Simulation summary

Within PET-OMAD-S (machine-learned potential), HfRhPb (Pnma) is found to have a lowest optical phonon frequency at Γ (imaginary shown as negative) of 51.91 cm⁻¹.
Within PET-OMat-S (machine-learned potential), B3AlSb3As (#25) is found to have a lowest optical phonon frequency at Γ (imaginary shown as negative) of 73.90 cm⁻¹.
Within rVV10, C18H16S2 (P21/c) (at 3 GPa) (remark: doubtful: the cell isn't fully relaxed) is found to have a lowest optical phonon frequency at Γ (imaginary shown as negative) of 50.02 cm⁻¹.
Sr4Ca2SnGeSe8 (#12) was studied in PET-OMat-S (machine-learned potential), where its lowest optical phonon frequency at Γ (imaginary shown as negative) equals -40.02 cm⁻¹.
Within MACE-MPA-0 (machine-learned potential), Sr2LuIn3O8 (R-3m) is found to have a lowest optical phonon frequency at Γ (imaginary shown as negative) of 83.73 cm⁻¹.
Within PET-OMat-S (machine-learned potential), Cd2ZnC10N4O8H14Cl4 (#2) is found to have a lowest optical phonon frequency at Γ (imaginary shown as negative) of 47.84 cm⁻¹.
Within PBEsol, Ba2Zn2Ge (#15) is found to have a lowest optical phonon frequency at Γ (imaginary shown as negative) of 41.40 cm⁻¹.
Hg4STe3 (P-43m) was studied in Stillinger-Weber (force field), where its lowest optical phonon frequency at Γ (imaginary shown as negative) equals 53.36 cm⁻¹.
Within r²SCAN, Pt2MoTeSe5 (#8) (remark: doubtful: it relaxed to a cell whose proportions differ from the given one's by over 8%) is found to have a lowest optical phonon frequency at Γ (imaginary shown as negative) of 75.39 cm⁻¹.
Within PET-OMat-S (machine-learned potential), Al6Se3S2 (#166) is found to have a lowest optical phonon frequency at Γ (imaginary shown as negative) of -55.53 cm⁻¹.
Within PET-OMat-S (machine-learned potential), TiV3Co8 (#115) is found to have a lowest optical phonon frequency at Γ (imaginary shown as negative) of -70.07 cm⁻¹.
V2Mo (#194) was studied in SevenNet-0 (machine-learned potential), where its lowest optical phonon frequency at Γ (imaginary shown as negative) equals 80.19 cm⁻¹.
LuSF (#166) (strained +1.12% in shear between [0001] and [11-20]) was studied in PBEsol, where its lowest optical phonon frequency at Γ (imaginary shown as negative) equals 43.92 cm⁻¹, its average ε∞ equals 5.200 and its orientationally averaged refractive index in the long-wavelength limit equals 2.280.
Within MACE-MPA-0 (machine-learned potential), KMg4As3 (#166) is found to have a lowest optical phonon frequency at Γ (imaginary shown as negative) of 57.00 cm⁻¹.
BaRa2Ga3Si3H3 (#146) was studied in PBEsol, where its lowest optical phonon frequency at Γ (imaginary shown as negative) equals 64.44 cm⁻¹.
CoPtPd2 (#47) was studied in EAM (force field), where its lowest optical phonon frequency at Γ (imaginary shown as negative) equals 93.43 cm⁻¹.
Within PET-OMat-S (machine-learned potential), Ag2ZnBr2I2 (#1) is found to have a lowest optical phonon frequency at Γ (imaginary shown as negative) of 27.41 cm⁻¹.
CaYCu4 (#216) was studied in r²SCAN, where its lowest optical phonon frequency at Γ (imaginary shown as negative) equals 87.54 cm⁻¹.
TaNb3N4 (#8) was studied in MACE-MPA-0 (machine-learned potential), where its lowest optical phonon frequency at Γ (imaginary shown as negative) equals 128.1 cm⁻¹.
Fe2CrCSn (#123) was studied in MACE-MPA-0 (machine-learned potential), where its lowest optical phonon frequency at Γ (imaginary shown as negative) equals 102.4 cm⁻¹.
Within SevenNet-0 (machine-learned potential), B2 WMo (+2% (001) biaxial strain, out-of-plane dimension fixed) is found to have a lowest optical phonon frequency at Γ (imaginary shown as negative) of 62.59 cm⁻¹.
Within PET-OMat-S (machine-learned potential), Sc4Ag2MgAl (#166) is found to have a lowest optical phonon frequency at Γ (imaginary shown as negative) of 62.15 cm⁻¹.
MoP (#194) (-1% (0001) biaxial strain) was studied in PET-OMat-S (machine-learned potential), where its lowest optical phonon frequency at Γ (imaginary shown as negative) equals 164.2 cm⁻¹.
Zn2SiO4 (I-42d) (-3% uniaxial strain along [001]) was studied in PBEsol, where its lowest optical phonon frequency at Γ (imaginary shown as negative) equals 104.4 cm⁻¹, its average ε∞ equals 3.489, its orientationally averaged refractive index in the long-wavelength limit equals 1.868 and its refractive index difference ne − no equals -0.040. As measured, unstrained Zn2SiO4 (willemite) has a refractive index of 1.691 (natural mineral). As measured, unstrained Zn2SiO4 (β) has a size of the birefringence of 0.009 (at 589 nm).
Within r2SCAN+D3(BJ), C20H12N4S4 (#15) (3 GPa) is found to have a lowest optical phonon frequency at Γ (imaginary shown as negative) of 36.68 cm⁻¹.
Pb2HgS2Te (#8) was studied in r²SCAN, where its lowest optical phonon frequency at Γ (imaginary shown as negative) equals 30.05 cm⁻¹.
Within r²SCAN, LaCu5 (#216) is found to have a lowest optical phonon frequency at Γ (imaginary shown as negative) of 84.36 cm⁻¹.
Within PET-OMAD-S (machine-learned potential), LiCuSnTe3 (#11) is found to have a lowest optical phonon frequency at Γ (imaginary shown as negative) of 17.21 cm⁻¹.
Within PET-MAD-S 1.6 (machine-learned potential), Sc6PAs5 (#12) is found to have a lowest optical phonon frequency at Γ (imaginary shown as negative) of 118.5 cm⁻¹.
HfRhAgSn (#216) was studied in HSE06, where its lowest optical phonon frequency at Γ (imaginary shown as negative) equals 99.68 cm⁻¹.
Within MACE-MPA-0 (machine-learned potential), K2HgSiSSe3 (Cm) is found to have a lowest optical phonon frequency at Γ (imaginary shown as negative) of 41.88 cm⁻¹.
Within PBEsol, Ga4AlN2As3 (#44) is found to have a lowest optical phonon frequency at Γ (imaginary shown as negative) of 56.09 cm⁻¹.